Crystal  Case  Functional  Remark  ¹⁷O NMR quadrupolar coupling parameter C_Q [MHz]
low-density non-crystalline InGaZnO4 (mass density 5.24 g/cm³)  O atom (bonded to 1 In, 1 Ga and 1 Zn; 2.72 Å from the defect) at interstitial H (charge +1; as a hydroxyl; nearest metals Ga at 2.4 Å, Zn at 2.4 Å, In at 3.1 Å, Ga at 3.3 Å and Ga at 3.3 Å)  HSE06 on r2SCAN geometries  such values missed their lab check; a learned potential made the glass  5.05